First-principles data

* orthorhombic PrMnB4(100) slab (Pbam), outermost layer B (out of PrMnB), subsurface B, PrMn (out of PrMnB) and B: r²SCAN WF 4.0 eV
* ZnAl2O4 spinel (Fd-3m), Zn on Al's site: HSE06 (remark: further charges may be stable) no-phonon line energy for electron trapping by the defect in charge state 0 4.92 eV, reorganisation energy λ for electron capture by a centre of charge 0 0.76 eV, mean energy of the phonons coupled to electron capture by a center of charge 0 79 meV, lower limit on the Huang–Rhys factor for electron capture by a center of charge 0 9.7, classical CC-diagram barrier to nonradiative electron trapping by a defect of charge 0 5.66 eV, emission peak energy for radiative electron capture in charge state 0 4.16 eV